First-principles data

tin on the indium site near the interface of a-HfO2 on a-In3GaZn2O8, 1.5 Å into the amorphous In3GaZn2O8 from interface 1 by TASK (remark: one site in one model; shallow levels aren't counted) => stable defect charge from VBM to CBM of amorphous In3GaZn2O8 1 e
V_O near the a-Al2O3/a-In3GaZn2O8 interface, 4.2 Å into the amorphous Al2O3 from interface 2, at a site bonded to 3 Al by HSE06 (remark: one site in one model; shallow levels aren't counted; a lower structure may be missing) => stable defect charge from VBM to CBM of amorphous In3GaZn2O8 2 e